MgYScPt2 [I-4m2]; PET-OMat-S (machine-learned potential); elastic stiffness coefficient c44: 3.98 GPa; Poisson's ratio (Hill): 0.433
rhombohedral magnesium silver bromide (MgAgBr3) [R-3, no. 148]; PET-MAD-S 1.6 (machine-learned potential); elastic stiffness coefficient c44: 2.36 GPa; Poisson's ratio (Hill): 0.320
tetragonal GeMg2P4Si [I-4, no. 82]; PET-OMat-S (machine-learned potential); elastic stiffness coefficient c44: 47.38 GPa; Poisson's ratio (Hill): 0.289; polycrystalline longitudinal sound velocity: 6.526 km s⁻¹; speed of sound (shear waves, polycrystal): 3.553 km s⁻¹; Debye temperature ΘD from the average sound velocity: 421.8 K
cubic Hf-Pd-Ag-Ga compound HfPdAgGa [F-43m, no. 216]; HSE06; elastic stiffness coefficient c44: 58.16 GPa; Poisson's ratio (Hill): 0.439
trigonal Al3B2InSb6 [P3m1, no. 156]; PET-OMat-S (machine-learned potential); elastic stiffness coefficient c44: 22.79 GPa; Poisson's ratio (Hill): 0.289; empirical-model Hv: 3.960 GPa; polycrystalline longitudinal sound velocity: 4.264 km s⁻¹; speed of sound (shear waves, polycrystal): 2.323 km s⁻¹; Debye temperature ΘD from the average sound velocity: 257.2 K
stannite Cu2HgSnTe4; r2SCAN; elastic stiffness coefficient c44: 27.73 GPa; Poisson's ratio (Hill): 0.323; polycrystalline longitudinal sound velocity: 3.426 km s⁻¹; speed of sound (shear waves, polycrystal): 1.750 km s⁻¹; Debye temperature ΘD from the average sound velocity: 187.3 K
tetragonal Ag2LiSbTe4 [I-42m, no. 121]; PBEsol; elastic stiffness coefficient c44: 11.31 GPa; Poisson's ratio (Hill): 0.380; polycrystalline longitudinal sound velocity: 2.808 km s⁻¹; speed of sound (shear waves, polycrystal): 1.235 km s⁻¹; Debye temperature ΘD from the average sound velocity: 130.5 K
hexagonal lutetium vanadium nitride (LuVN2) [P6_3/mmc, no. 194]; PET-MAD-S 1.6 (machine-learned potential); elastic stiffness coefficient c44: 148.8 GPa; Poisson's ratio (Hill): 0.216; polycrystalline longitudinal sound velocity: 6.636 km s⁻¹; speed of sound (shear waves, polycrystal): 3.993 km s⁻¹; Debye temperature ΘD from the average sound velocity: 599.3 K